First-principles data

We ran LDA on the (10-11) O6 Ru2 Sr1 surface (space group P-31m) (6.8 Å film) and found that its ionization energy is 4.7 eV.
We ran SOGGA on the (010) O3 Pb1 Ti1 surface (space group C2/m) (7.6 Å film) and found that its ionization energy is 5.0 eV. As measured, O3 Pb1 Ti1 (P4mm) has an ionisation energy of 6.9 eV (valence band maximum relative to vacuum).
When the (100) Br2 H1 Tl1 surface (space group I4/mcm) (11.0 Å film) is calculated with HSE06, the ionization energy is 6.7 eV.
We ran mBEEF on the (100) Cl1 I1 Pb1 surface (space group P4/nmm) (14.2 Å film) and found that its ionization energy is 6.9 eV.
When the (010) Ba5 S6 Sn1 surface (space group C2/m) (19.9 Å film) is calculated with LDA, the ionization energy is 3.3 eV.
We ran PBEsol on the (110) surface of Fr2KAlCl6 (space group Fm-3m) (11.2 Å film) and found that its ionization energy is 6.3 eV.
When the (110) Rb1 Sb2 surface (space group C2/m) (8.0 Å film) is calculated with r2SCAN, the ionization energy is 3.3 eV.
When the (100) surface of FrCuO (space group Cmcm) (6.1 Å film) is calculated with HISS+SOC, the ionization energy is 3.0 eV.
When the (11-20) Ga1 Se2 Y1 surface (space group R-3m) (4.0 Å film) is calculated with WC, the ionization energy is 5.0 eV.
When the (010) ordered Sc₀.₆Ga₀.₄N surface (space group Immm) (8.9 Å film) is calculated with r2SCAN, the ionization energy is 4.2 eV.
We ran HSE06 on the (001) surface of LaAs2 (space group P21/c) (20.3 Å film) and found that its ionization energy is 3.8 eV.
When the (11-20) ordered In₀.₅GaAl₀.₅O₃ surface (space group R-3) (5.2 Å film) is calculated with HSE06, the ionization energy is 8.1 eV.